compound; case; functional; remark; result
interfacial N dangling bond backed by two Si and one Ga, with F added, in Si3N4 on the polar faces of Al0.25Ga0.75N; 1.1 Å into amorphous Si3N4 from interface 1 (metal-polar Al0.25Ga0.75N(0001)/Si3N4); HISS; "one site in one model; the glass itself may hold the carrier; a lower structure may be missing; the passivant also bonds to other atoms; the carrier is trapped on other atoms nearby; the same calculation in HSE06 missed its lab check"; +2/+1 trap level above the Al0.25Ga0.75N valence band edge 0.86 eV
interstitial hydrogen near the interfaces of SiO2 with the two polar faces of Al0.25Ga0.75N; 0.0 Å into the amorphous SiO2 from interface 2, the N face, (000-1), of Al0.25Ga0.75N against SiO2, bonded to 1 O at charge +1, bonded to 1 N at charge -1; r2SCAN; "one site in one model; a metastable level in HSE06; the H stays a proton, with its electrons on the stack's own atoms; the same calculation in HSE06 missed its lab check"; 0/-1 trap level above the Al0.25Ga0.75N valence band edge 2.48 eV
interstitial H near the interface of Al2O3 on Al0.25Ga0.75N(0001); 4.6 Å into the amorphous Al2O3 from interface 2, the N face, (000-1), of Al0.25Ga0.75N against Al2O3, bonded to 1 O at charge +1, bonded to 2 Al at charge -1; TASK; "one site in one model; one charge is only metastable; its depth differs with its charge; the same calculation in HSE06 missed its lab check"; +1/0 trap level above the Al0.25Ga0.75N valence band edge 4.48 eV